DFT results

At the SevenNet-l3i5 (machine-learned potential) level, Bi2Sr2O2Te3 [C2/m, No. 12] shows a GH of 13.36 GPa, an aggregate Young's modulus Y (VRH) of 34.06 GPa, a ν_VRH of 0.275, an isotropic aggregate VP of 2.579 km s⁻¹, a transverse elastic wave velocity in the polycrystal of 1.437 km s⁻¹ and a Debye temperature (elastic) of 155.5 K. According to PET-MAD-S 1.6 (machine-learned potential), Cu2Rh4Zr3Hf3 [I4/mmm, No. 139] has a GH of 26.24 GPa, an aggregate Young's modulus Y (VRH) of 73.96 GPa, a maximum phonon frequency at Γ (simulation cell) of 182.9 1/cm, an enthalpy of mixing ΔH_mix from the P4/mmm end members Hf3Rh2Cu and Zr3Rh2Cu of 1.914 meV atom⁻¹, a ν_VRH of 0.409 and an isotropic aggregate VP of 3.991 km s⁻¹. According to PET-OMAD-S (machine-learned potential), BaRu2AsP [I4mm] has a GH of 46.31 GPa, an aggregate Young's modulus Y (VRH) of 117.4 GPa, a C11 of 183.1 GPa, a C12 of 69.28 GPa, a C13 of 55.66 GPa and a C33 of 87.73 GPa. According to r2SCAN meta-GGA, RbCsH4N2 [Pm, No. 6] has a GH of 7.26 GPa, an aggregate Young's modulus Y (VRH) of 18.58 GPa, a ν_VRH of 0.280, an isotropic aggregate VP of 2.757 km s⁻¹ and a transverse elastic wave velocity in the polycrystal of 1.525 km s⁻¹. At the PET-OMAD-S (machine-learned potential) level, ordered Si0.25Ge0.75O2 [C2, No. 5] shows a GH of 26.69 GPa, an aggregate Young's modulus Y (VRH) of 53.73 GPa, a maximum phonon frequency at Γ (simulation cell) of 1034 1/cm, an enthalpy of mixing ΔH_mix from the P41212 end members SiO2 and GeO2 of 6.921 meV atom⁻¹, a ν_VRH of 0.006 and an isotropic aggregate VP of 3.904 km s⁻¹. According to PET-OMat-S (machine-learned potential), Zr2TiPtSi4 [Pm] has a GH of 52.32 GPa, an aggregate Young's modulus Y (VRH) of 139.7 GPa, a ν_VRH of 0.335, an isotropic aggregate VP of 5.547 km s⁻¹, a transverse elastic wave velocity in the polycrystal of 2.763 km s⁻¹ and a Debye temperature (elastic) of 364.2 K. According to PET-OMAD-S (machine-learned potential), TaMoAs2 [Imm2] has a GH of 83.63 GPa, an aggregate Young's modulus Y (VRH) of 217.7 GPa, a ν_VRH of 0.302, an isotropic aggregate VP of 5.227 km s⁻¹, a transverse elastic wave velocity in the polycrystal of 2.785 km s⁻¹ and a Debye temperature (elastic) of 364.4 K. According to PET-MAD-S 1.6 (machine-learned potential), Pd7Te [Fm-3m, No. 225] has a GH of 29.94 GPa, an aggregate Young's modulus Y (VRH) of 84.46 GPa, a C11 of 178.1 GPa, a C12 of 147.2 GPa, a C44 of 46.48 GPa and a ν_VRH of 0.411. According to DFT (PBEsol), Zn2MgAsClI2 [Pm, No. 6] has a GH of 11.25 GPa, an aggregate Young's modulus Y (VRH) of 29.23 GPa, a maximum phonon frequency at Γ (simulation cell) of 302.6 1/cm, an enthalpy of mixing ΔH_mix from the Pm end members Zn3AsClI2 and Mg3AsClI2 of -39.87 meV atom⁻¹, a ν_VRH of 0.300 and an isotropic aggregate VP of 3.055 km s⁻¹. According to PET-MAD-S 1.6 (machine-learned potential), Bi2Cd2Sr [P-3m1, No. 164] has a GH of 15.69 GPa, an aggregate Young's modulus Y (VRH) of 41.05 GPa, a C11 of 65.13 GPa, a C12 of 22.71 GPa, a C13 of 21.19 GPa and a C33 of 60.48 GPa. According to PET-MAD-S 1.6 (machine-learned potential), AuW5 [Cmmm, No. 65] has a GH of 68.20 GPa, an aggregate Young's modulus Y (VRH) of 188.1 GPa, a ν_VRH of 0.379, an isotropic aggregate VP of 4.265 km s⁻¹, a transverse elastic wave velocity in the polycrystal of 1.881 km s⁻¹ and a Debye temperature (elastic) of 250.7 K. At the PET-OMAD-S (machine-learned potential) level, Ir2AlSc [P4/mmm, No. 123] shows a GH of 101.6 GPa, an aggregate Young's modulus Y (VRH) of 260.7 GPa, a maximum phonon frequency at Γ (simulation cell) of 333.3 1/cm, a ν_VRH of 0.283, an isotropic aggregate VP of 5.104 km s⁻¹ and a transverse elastic wave velocity in the polycrystal of 2.809 km s⁻¹. According to EAM (force field), AlCu5 [Cmmm, No. 65] has a GH of 19.59 GPa, an aggregate Young's modulus Y (VRH) of 54.41 GPa, a ν_VRH of 0.389, an isotropic aggregate VP of 3.794 km s⁻¹, a transverse elastic wave velocity in the polycrystal of 1.617 km s⁻¹ and a Debye temperature (elastic) of 233.0 K. At the PET-OMAD-S (machine-learned potential) level, SnSrS2 [P4/mmm, No. 123] shows a GH of 27.57 GPa, an aggregate Young's modulus Y (VRH) of 70.20 GPa, a C11 of 87.35 GPa, a C12 of 50.95 GPa, a C13 of 14.94 GPa and a C33 of 128.4 GPa. At the DFT (PBEsol) level, LuSbSe [I4/mmm, No. 139] shows a GH of 39.98 GPa, an aggregate Young's modulus Y (VRH) of 102.3 GPa, a C11 of 137.6 GPa, a C12 of 82.60 GPa, a C13 of 26.19 GPa and a C33 of 154.1 GPa. According to MACE-MPA-0 (machine-learned potential), WNiCu2 [P4mm] has a GH of 62.01 GPa, an aggregate Young's modulus Y (VRH) of 167.0 GPa, a C11 of 291.9 GPa, a C12 of 117.1 GPa, a C13 of 150.7 GPa and a C33 of 215.3 GPa.